Computed values

orthorhombic Sc8Ru2Pt (space group Imm2)
functional: r²SCAN
⟨q_Bader⟩(Sc): 1.31 e
⟨q_Bader⟩(Ru): -3.53 e
⟨q_Bader⟩(Pt): -3.43 e

Sr2Ca6IrAu (space group Fm-3m)
functional: r²SCAN
⟨q_Bader⟩(Sr): 0.61 e
⟨q_Bader⟩(Ca): 1.02 e
⟨q_Bader⟩(Ir): -4.29 e
⟨q_Bader⟩(Au): -3.04 e

nitronium nitrate (N2O5) (space group P63/mmc)
functional: r2SCAN+rVV10
⟨q_Bader⟩(N): 0.96 e
⟨q_Bader⟩(O): -0.38 e

orthorhombic ScVFe (space group Imma)
functional: r²SCAN
⟨q_Bader⟩(Sc): 1.41 e
⟨q_Bader⟩(V): -0.13 e
⟨q_Bader⟩(Fe): -1.28 e

C12H14N4O4 (space group Fdd2)
functional: r2SCAN+rVV10
⟨q_Bader⟩(C): 0.42 e
⟨q_Bader⟩(H): 0.31 e
⟨q_Bader⟩(O): -1.25 e
⟨q_Bader⟩(N): -1.11 e

triclinic CaLa4Y4 (space group P-1)
functional: r²SCAN
⟨q_Bader⟩(Ca): 1.00 e
⟨q_Bader⟩(La): -0.10 e
⟨q_Bader⟩(Y): -0.15 e

orthorhombic Ca2Ga5Sn (space group Cmcm)
functional: r²SCAN
⟨q_Bader⟩(Ca): 1.38 e
⟨q_Bader⟩(Ga): -0.35 e
⟨q_Bader⟩(Sn): -0.99 e

Cs2LiLuAs2 (space group Ibam)
functional: r2SCAN+rVV10
⟨q_Bader⟩(Cs): 0.69 e
⟨q_Bader⟩(Li): 0.88 e
⟨q_Bader⟩(Lu): 1.64 e
⟨q_Bader⟩(As): -1.94 e

hexagonal Zr3Ni4Si2 (space group P-62m)
functional: r²SCAN
⟨q_Bader⟩(Zr): 1.58 e
⟨q_Bader⟩(Ni): -0.61 e
⟨q_Bader⟩(Si): -1.14 e

tetragonal ZrFe2SiP (space group I4mm)
functional: r²SCAN
⟨q_Bader⟩(Zr): 1.73 e
⟨q_Bader⟩(Fe): -0.29 e
⟨q_Bader⟩(Si): 0.07 e
⟨q_Bader⟩(P): -1.22 e

orthorhombic Ba3PtS2 (space group Immm)
functional: r2SCAN+rVV10
⟨q_Bader⟩(Ba): 1.41 e
⟨q_Bader⟩(Pt): -1.33 e
⟨q_Bader⟩(S): -1.45 e

Y3PtAu2In3 (space group P-62m)
functional: r²SCAN
⟨q_Bader⟩(Y): 1.74 e
⟨q_Bader⟩(Pt): -1.66 e
⟨q_Bader⟩(Au): -1.82 e
⟨q_Bader⟩(In): 0.02 e